Simulation summary

compound, symmetry, method, formation energy [eV per atom]
Hf2MoN, Immm, r2SCAN+SOC, -0.7